Calculated properties

cubic InPdMg₂ in #216
functional: DFT (r2SCAN)
volume: 18.2 Å³ per atom